Computed values

We ran GGA-PBEsol on Te substituting for Sb (site 3 of 4) in In3GaSb4 [P3m1] (25% Te) and found that its density of states within about 0.4 eV of the Fermi level is 0.222 states/eV per atom.
We ran DFT-LDA on monoclinic Al2B4N3P3 [Cm] and found that its density of states within about 0.4 eV of the Fermi level is 0.094 states/eV per atom.
When tetragonal Ag2HfSc [P4/mmm] is calculated with GGA-PBE, the density of states within about 0.4 eV of the Fermi level is 1.072 states/eV per atom.
When a neutral Al vacancy in Nb6AlIn [Pm-3] (32-atom cell) is calculated with r²SCAN, the density of states within about 0.4 eV of the Fermi level is 1.159 states/eV per atom.
When neutral O_i in trigonal MoNbN2 [P3m1] (32-atom cell) is calculated with GGA-PBE, the density of states within about 0.4 eV of the Fermi level is 0.337 states/eV per atom.
We ran GGA-PBEsol on a two-dimensional crystal of ordered W0.5Mo0.5TeSe and found that its density of states within about 0.4 eV of the Fermi level is 0.254 states/eV per atom and its energy of mixing from WMoTe4 and WMoSe4 as such sheets is -42.36 meV/atom.
We ran optB88-vdW on a neutral Ta vacancy in TaMoTe4 [P-6m2] (24-atom cell) and found that its density of states within about 0.4 eV of the Fermi level is 0.297 states/eV per atom.
When O_B in perovskite-type Rh3LaB (25% O) is calculated with GGA-PBEsol (remark: doubtful), the density of states within about 0.4 eV of the Fermi level is 0.698 states/eV per atom.
We ran GGA-PBE on Ti2VCN2 [P3m1] and found that its density of states within about 0.4 eV of the Fermi level is 0.442 states/eV per atom.
We ran r²SCAN on Ta substituting for Nb in NbSiC2 [P63mc] (1 in 8) and found that its density of states within about 0.4 eV of the Fermi level is 0.380 states/eV per atom.
When neutral Va_Nb in rhombohedral NbScC2 [R-3m] (under -0.5% of biaxial strain in the (0001) plane ({111} on the underlying cubic axes), 28-atom cell) is calculated with rev-vdW-DF2, the density of states within about 0.4 eV of the Fermi level is 0.358 states/eV per atom.
We ran PBE+D3(BJ) on P substituting for S (next to 3 W) in WNbS2Se2 [P3m1] (1 in 8) and found that its density of states within about 0.4 eV of the Fermi level is 0.484 states/eV per atom.